Computed values

hybrid DFT (HSE06) gives TaTi8 in No. 139 (remark: doubtful: it includes the strain energy of another functional's geometry) a formation energy of 0.10 eV per atom.

PET-MAD-S 1.6 (machine-learned potential) gives Au2Mg4Sn in No. 166 a formation energy of -0.40 eV per atom.

r2SCAN+D3(BJ)-ATM gives Li2O4Rb2Th in No. 12 a formation energy of -2.52 eV per atom.

DFT (r2SCAN) predicts that As4Cd5Cs2P2Zn3 in No. 42 has a formation energy of -0.33 eV per atom.

DFT (r2SCAN) predicts that Pd4AuIn in C2/m has a formation energy of -0.36 eV per atom.

hybrid DFT (HSE06) gives AgSc4Zn5 in No. 123 (remark: doubtful: it includes the strain energy of another functional's geometry) a formation energy of -0.33 eV per atom.

DFT (r2SCAN) gives MoN4Sc3 in No. 13 a formation energy of -1.78 eV per atom.

DFT (LDA) gives Hf3ZrCr2Mn6 in R3m (remark: doubtful: it includes the strain energy of another functional's geometry) a formation energy of -0.22 eV per atom.

hybrid DFT (HSE06) gives Pd6S5Te in No. 155 a formation energy of -0.23 eV per atom.

DFT-PBEsol gives Cl4I2K2Mn in No. 139 a formation energy of -1.29 eV per atom.

DFT-PBEsol predicts that Ba2MgSr in No. 99 has a formation energy of -0.01 eV per atom.

PET-MAD-S 1.6 (machine-learned potential) gives Ag2Pd5 in No. 15 a formation energy of -0.01 eV per atom.